Crystal & Space group & Method & Remark & Result & expt. \\
\hline
Zr$_2$AsN & P4/mmm, tetragonal & r2SCAN & - & crystallographic density D$_x$ 6.831 g/cc; avg. NN distance r$_{NN}$ 2.543 Å; mean N–neighbor distance (6 nearest neighbors) 2.545 Å; mean As–neighbor distance (6 nearest neighbors) 2.545 Å & - \\
Zn$_2$TaN$_3$ & C2/m, monoclinic & PBEsol & - & crystallographic density D$_x$ 9.487 g/cc; avg. NN distance r$_{NN}$ 2.117 Å; length of lattice vector a 5.379 Å; lattice constant b 9.248 Å; c lattice constant 5.318 Å; cell angle beta (conventional cell) 110.6 degrees & - \\
Ni$_5$Al$_3$ & Cmmm, orthorhombic & PBEsol & - & crystallographic density D$_x$ 6.870 g/cc; avg. NN distance r$_{NN}$ 2.426 Å; length of lattice vector a 6.564 Å; lattice constant b 7.397 Å; c lattice constant 3.727 Å; mean Ni–neighbor distance (8 nearest neighbors) 2.483 Å & density 6.7 g/cm³ \\
ordered Zn0.5Hg0.5S0.25Se0.25Te0.5 & Pmm2 & r2SCAN & - & crystallographic density D$_x$ 6.672 g/cc; avg. NN distance r$_{NN}$ 2.549 Å; mean Zn–neighbor distance (4 nearest neighbors) 2.544 Å; mean Hg–neighbor distance (4 nearest neighbors) 2.724 Å & - \\
Y2Cu4AlGa3 & Amm2 & PBEsol & - & crystallographic density D$_x$ 6.657 g/cc; avg. NN distance r$_{NN}$ 2.541 Å; length of lattice vector a 5.739 Å; lattice constant b 5.975 Å; c lattice constant 9.721 Å; mean Ga–neighbor distance (5 nearest neighbors) 2.419 Å & - \\
Ca$_2$Pb$_3$As$_3$O$_{12}$Br & P6$_3$/m, hexagonal & PBEsol & - & crystallographic density D$_x$ 6.124 g/cc; avg. NN distance r$_{NN}$ 1.936 Å; length of lattice vector a 10.28 Å; c lattice constant 7.095 Å; mean Br–neighbor distance (14 nearest neighbors) 3.327 Å & - \\
Pd$_2$AlS$_3$ & Cm, monoclinic & r2SCAN & - & crystallographic density D$_x$ 4.852 g/cc; avg. NN distance r$_{NN}$ 2.259 Å; length of lattice vector a 6.450 Å; lattice constant b 11.33 Å; c lattice constant 6.637 Å; cell angle beta (conventional cell) 108.5 degrees & - \\
KLaYMnO5 & Imm2 & r2SCAN & - & crystallographic density D$_x$ 5.142 g/cc; avg. NN distance r$_{NN}$ 2.210 Å; length of lattice vector a 3.840 Å; lattice constant b 6.007 Å; c lattice constant 11.25 Å; mean Y–neighbor distance (7 nearest neighbors) 2.368 Å & - \\
PdPtSi$_4$ & Fdd2, orthorhombic & r2SCAN & - & crystallographic density D$_x$ 7.193 g/cc; avg. NN distance r$_{NN}$ 2.394 Å; length of lattice vector a 11.37 Å; lattice constant b 12.00 Å; c lattice constant 5.600 Å; mean Pt–neighbor distance (8 nearest neighbors) 2.552 Å & - \\
Ta$_3$V$_3$Si$_2$Ge & P$\bar{6}$, hexagonal & r2SCAN & - & crystallographic density D$_x$ 10.22 g/cc; avg. NN distance r$_{NN}$ 2.516 Å; length of lattice vector a 6.726 Å; c lattice constant 3.419 Å; mean Ge–neighbor distance (6 nearest neighbors) 2.637 Å; mean Si–neighbor distance (6 nearest neighbors) 2.498 Å & - \\
PtI$_2$Br & C2/c, monoclinic & r2SCAN & - & crystallographic density D$_x$ 6.586 g/cc; avg. NN distance r$_{NN}$ 2.566 Å; length of lattice vector a 6.946 Å; lattice constant b 11.91 Å; c lattice constant 13.14 Å; cell angle beta (conventional cell) 101.3 degrees & - \\
SrPbZnReO$_6$ & I$\bar{4}$, tetragonal & r2SCAN & - & crystallographic density D$_x$ 8.473 g/cc; avg. NN distance r$_{NN}$ 2.077 Å; length of lattice vector a 5.549 Å; c lattice constant 8.179 Å; mean Sr–neighbor distance (12 nearest neighbors) 2.823 Å; mean Pb–neighbor distance (12 nearest neighbors) 2.823 Å & - \\
Ba$_4$Zn$_2$AsP$_3$ & P1, triclinic & PBEsol & - & crystallographic density D$_x$ 4.793 g/cc; avg. NN distance r$_{NN}$ 2.731 Å; length of lattice vector a 8.562 Å; lattice constant b 8.889 Å; c lattice constant 9.065 Å; mean Zn–neighbor distance (4 nearest neighbors) 2.690 Å & - \\
CdHg6SeTeS5 & Cm & r2SCAN & - & crystallographic density D$_x$ 7.228 g/cc; avg. NN distance r$_{NN}$ 2.581 Å; length of lattice vector a 30.54 Å; lattice constant b 4.278 Å; c lattice constant 6.036 Å; cell angle beta (conventional cell) 101.3 degrees & - \\
Cs2TaBr3ClI2 & Fmm2 & r2SCAN & - & crystallographic density D$_x$ 4.715 g/cc; avg. NN distance r$_{NN}$ 2.876 Å; length of lattice vector a 10.99 Å; lattice constant b 11.34 Å; c lattice constant 11.03 Å; mean shortest distance from Cl to any other atom 2.382 Å & - \\
Zn$_2$Ga$_4$SeS$_7$ & Pm, monoclinic & rev-vdW-DF2 & - & crystallographic density D$_x$ 4.085 g/cc; avg. NN distance r$_{NN}$ 2.326 Å; length of lattice vector a 6.440 Å; lattice constant b 3.725 Å; c lattice constant 12.27 Å; cell angle beta (conventional cell) 100.0 degrees & - \\
Y$_3$Al$_3$In$_2$N$_8$ & P2/m, monoclinic & PBEsol & - & crystallographic density D$_x$ 5.936 g/cc; avg. NN distance r$_{NN}$ 2.109 Å; length of lattice vector a 5.598 Å; lattice constant b 3.230 Å; c lattice constant 10.77 Å; cell angle beta (conventional cell) 98.14 degrees & - \\
CrNi$_2$Rh & P4/mmm, tetragonal & r2SCAN & doubtful & crystallographic density D$_x$ 9.429 g/cc; avg. NN distance r$_{NN}$ 2.558 Å; mean Rh–neighbor distance (12 nearest neighbors) 2.569 Å; mean Ni–neighbor distance (12 nearest neighbors) 2.569 Å & - \\
La3AlTl3Sn2 & Cm & r2SCAN & - & crystallographic density D$_x$ 8.033 g/cc; avg. NN distance r$_{NN}$ 2.978 Å; length of lattice vector a 12.39 Å; lattice constant b 4.702 Å; c lattice constant 9.367 Å; cell angle beta (conventional cell) 101.3 degrees & - \\
La$_2$Fe$_3$CoAs$_2$N$_2$ & Cm, monoclinic & PBEsol & - & crystallographic density D$_x$ 8.095 g/cc; avg. NN distance r$_{NN}$ 2.058 Å; length of lattice vector a 10.74 Å; lattice constant b 3.817 Å; c lattice constant 6.824 Å; cell angle beta (conventional cell) 90.19 degrees & - \\
AgRa2ReS6 & Fm-3m & r2SCAN & - & crystallographic density D$_x$ 6.444 g/cc; avg. NN distance r$_{NN}$ 2.609 Å; length of lattice vector a 9.890 Å; mean shortest distance from S to any other atom 2.358 Å & - \\
PbCd3Se4 & Cm & r2SCAN & - & crystallographic density D$_x$ 6.066 g/cc; avg. NN distance r$_{NN}$ 2.674 Å; length of lattice vector a 15.57 Å; lattice constant b 4.418 Å; c lattice constant 7.185 Å; cell angle beta (conventional cell) 107.6 degrees & - \\
Zr$_7$TaC$_4$ & P3m1, trigonal & r2SCAN & - & crystallographic density D$_x$ 7.115 g/cc; avg. NN distance r$_{NN}$ 2.257 Å; length of lattice vector a 6.600 Å; c lattice constant 5.368 Å; mean Zr–neighbor distance (3 nearest neighbors) 2.308 Å; mean Ta–neighbor distance (3 nearest neighbors) 2.164 Å & - \\
Zn3CdSTe3 & R3m & HSE06 & - & crystallographic density D$_x$ 5.369 g/cc; avg. NN distance r$_{NN}$ 2.528 Å; length of lattice vector a 8.566 Å; c lattice constant 10.56 Å; mean Cd–neighbor distance (4 nearest neighbors) 2.737 Å; mean Zn–neighbor distance (4 nearest neighbors) 2.599 Å & - \\
TaNb$_5$In$_2$ & I4/mmm, tetragonal & r2SCAN & - & crystallographic density D$_x$ 9.646 g/cc; avg. NN distance r$_{NN}$ 2.873 Å; length of lattice vector a 4.855 Å; c lattice constant 12.79 Å; mean Ta–neighbor distance (9 nearest neighbors) 2.879 Å; mean Nb–neighbor distance (9 nearest neighbors) 2.905 Å & - \\
Al2SeSTe & Cc, #9 & r2SCAN & - & crystallographic density D$_x$ 3.567 g/cc; avg. NN distance r$_{NN}$ 2.371 Å; length of lattice vector a 10.22 Å; lattice constant b 10.17 Å; c lattice constant 7.194 Å; cell angle beta (conventional cell) 133.2 degrees & - \\
SrMg$_5$SeS$_5$ & P1, triclinic & HSE06 & - & crystallographic density D$_x$ 3.165 g/cc; avg. NN distance r$_{NN}$ 2.575 Å; length of lattice vector a 6.586 Å; lattice constant b 6.601 Å; c lattice constant 6.614 Å; mean Se–neighbor distance (6 nearest neighbors) 2.754 Å & - \\
Mg$_3$CdS$_3$Se & Pmmm, orthorhombic & r2SCAN & - & crystallographic density D$_x$ 3.938 g/cc; avg. NN distance r$_{NN}$ 2.639 Å; length of lattice vector a 3.770 Å; lattice constant b 5.344 Å; c lattice constant 7.544 Å; mean Cd–neighbor distance (6 nearest neighbors) 2.696 Å & - \\
NbCrW2Os12 & P3m1 & r2SCAN & - & crystallographic density D$_x$ 20.20 g/cc; avg. NN distance r$_{NN}$ 2.665 Å; length of lattice vector a 5.505 Å; c lattice constant 8.755 Å; mean Nb–neighbor distance (12 nearest neighbors) 2.744 Å; mean Cr–neighbor distance (12 nearest neighbors) 2.708 Å & - \\
Sc$_8$P$_4$Se$_3$S & Fmm2, orthorhombic & r2SCAN & - & crystallographic density D$_x$ 4.050 g/cc; avg. NN distance r$_{NN}$ 2.606 Å; length of lattice vector a 7.555 Å; lattice constant b 10.68 Å; c lattice constant 15.29 Å; mean Se–neighbor distance (6 nearest neighbors) 2.766 Å & - \\
K$_2$PtSe$_2$ & C2/m, monoclinic & HSE06 & - & crystallographic density D$_x$ 5.221 g/cc; avg. NN distance r$_{NN}$ 2.838 Å; mean Se–neighbor distance (2 nearest neighbors) 2.482 Å & - \\
Cu$_2$AlFeS$_4$ & I$\bar{4}$, tetragonal & r2SCAN & - & crystallographic density D$_x$ 3.820 g/cc; avg. NN distance r$_{NN}$ 2.273 Å; length of lattice vector a 5.284 Å; c lattice constant 10.53 Å; mean Al–neighbor distance (4 nearest neighbors) 2.260 Å; mean Fe–neighbor distance (4 nearest neighbors) 2.289 Å & - \\